DFT results

- free-standing (101) slab of polar orthorhombic (Pca21) Hf0.5Zr0.5O2 with 8 cation layers, [001] polar axis, Hf and Zr on alternating atomic planes, HF adsorbed on both surfaces at 3 per 37 Å² each: r2SCAN+rVV10 (remark: not checked against measurements; it may have no barrier to the lower form; only metastable) polar displacement at the film center normalized to the bulk value (along the bulk polar direction) 58 %, absolute in-plane polar displacement of the cations with respect to the anions at mid-film 0.170 Å, polar displacement of cations relative to anions at the film center, toward the positive surface 0.064 Å